Calculated properties

With DFT (r2SCAN), we obtain for a neutral Ir vacancy in La3Ir2 (space group R-3) (Ir-rich) a formation energy before relaxation of 1.77 eV.